{"compound": "tetragonal K2UO4", "space_group": "I4/mmm", "system": "Co dopant on a U site (Co_U), at the defect's most favorable μ limit", "method": "r2SCAN with HSE06 band edges", "formation energy (E_F = E_g/2) [eV]": 2.14}
{"compound": "pseudowollastonite-type BaGeO3", "system": "F dopant on an O site (F_O), Wyckoff position 8f (0.22, 0.41, 0.39), at the chemical potential limit most favorable to the defect", "method": "r2SCAN with HSE06 band edges", "formation energy (E_F = E_g/2) [eV]": 0.37}
{"compound": "Bi2MgO4", "space_group": "C2/m", "system": "Li on Mg's site, in the growth that favours it most", "method": "r2SCAN with HSE06 band edges", "formation energy (E_F = E_g/2) [eV]": 0.00}
{"compound": "orthorhombic KNa2YSi6O15", "space_group": "Imma", "system": "Al dopant on a Si site (Al_Si), 16j site at (0.17, 0.15, 0.47), most favorable growth conditions for the defect", "method": "r2SCAN with HSE06 band edges", "formation energy (E_F = E_g/2) [eV]": 0.63}
{"compound": "orthorhombic Cs(NH3)NH2", "space_group": "Pnma", "system": "Ba dopant on a Cs site (Ba_Cs), in equilibrium with the host's decomposition products", "method": "r2SCAN with HSE06 band edges", "remark": "further charges may be stable", "formation energy (E_F = E_g/2) [eV]": -0.13}
{"compound": "tetragonal AgHg2GaS4", "space_group": "I-42m", "system": "Mn dopant on a Ga site (Mn_Ga), at the defect's most favorable μ limit", "method": "r2SCAN with HSE06 band edges", "remark": "further charges may be stable", "formation energy (E_F = E_g/2) [eV]": 0.55}
{"compound": "rhombohedral Li4Ta3NbO12", "space_group": "R3", "system": "Ti dopant on a Nb site (Ti_Nb), at the defect's most favorable μ limit", "method": "r2SCAN with HSE06 band edges", "formation energy (E_F = E_g/2) [eV]": 0.39}
{"compound": "monoclinic Sr6Y2Ga4O15", "space_group": "C2", "system": "Mg dopant on a Ga site (Mg_Ga), Wyckoff 4c, x = 0.19, y = 0.07, z = 0.76, in the chemical potential limit that most favors the defect", "method": "r2SCAN with HSE06 band edges", "formation energy (E_F = E_g/2) [eV]": 0.41}
{"compound": "anatase (TiO2)", "system": "interstitial As atom (As_i), at the defect's most favorable μ limit", "method": "r2SCAN with HSE06 band edges", "remark": "further charges may be stable", "formation energy (E_F = E_g/2) [eV]": -2.40}
{"compound": "alpha-Bi2O2(SeO3)", "space_group": "Aem2", "system": "interstitial O, in the growth that favours it most", "method": "r2SCAN+rVV10 with HSE06 band edges", "remark": "further charges may be stable", "formation energy (E_F = E_g/2) [eV]": 0.63}
{"compound": "Li4GeO4", "space_group": "Cmcm", "system": "Al on Ge's site, in the growth that favours it most", "method": "r2SCAN with HSE06 band edges", "remark": "further charges may be stable", "formation energy (E_F = E_g/2) [eV]": 0.22}
{"compound": "orthorhombic K2AlF5·H2O", "space_group": "Cmcm", "system": "Ba dopant on a K site (Ba_K), at the defect's most favorable μ limit", "method": "r2SCAN with HSE06 band edges", "formation energy (E_F = E_g/2) [eV]": 0.61}